Calculated properties

rev-vdW-DF2 predicts that an atomic H adlayer on the Si/Ti-terminated Ti5Si3(0001) surface (H at a coverage of 10.4 × 10¹⁸ atoms m⁻²) (remark: this method missed its lab check on pure metals) has a mean E_ads(H) per atom, ref. ½ H2(g), exothermic < 0 of -0.38 eV.